At the DFT (r2SCAN) level, HfTiCSe in P63mc shows an interband imaginary permittivity ε″ at 3 eV of 8.2 and an interband imaginary permittivity ε″ at 5 eV of 13.